Calculated properties

| Compound | Space group | Method | Remark | Formation energy [eV per atom] |
|---|---|---|---|---|
| GaB₃Sb₃As | No. 25 | vdW-DF3-opt1 | - | 0.27 |
| Mg2HgSeTe2 | Cm | r2SCAN meta-GGA | - | -0.86 |
| Zr6NiGa2 | P-62m | r2SCAN meta-GGA | - | -0.46 |
| Ba₂Ag₃Ga | No. 25 | BEEF-vdW | - | -0.35 |
| Na3Pd | I4/mmm | RPA@PBEsol | doubtful: it includes the strain energy of another functional's geometry | 0.01 |
| CdAlInO4 | Imma | MACE-MPA-0 (machine-learned potential) | - | -2.06 |
| TaWV₂C₄ | No. 156 | SOGGA | - | -0.17 |
| Cr₂FeIr₉ | No. 164 | r2SCAN meta-GGA | - | -0.18 |
| In₂AlNAs₂ | No. 156 | HSE06 hybrid DFT | - | -0.24 |
| CaIn₄Bi₂ | No. 12 | N12 | - | -0.20 |
| Ba₂Mg₃Al | No. 166 | r2SCAN meta-GGA | - | -0.11 |
| HfNb₃N₄ | No. 47 | GGA-PBEsol | - | -1.41 |
| HgZn₃S₃Te | No. 156 | GGA-PBEsol | - | -0.51 |
| In4GeSb2Se | I-42m | GGA-PBEsol | - | -0.12 |
| ZnPdP | No. 216 | vdW-DF-cx | - | -0.24 |
| TaSi₂C₃ | No. 156 | PET-OMAD-S (machine-learned potential) | - | -0.02 |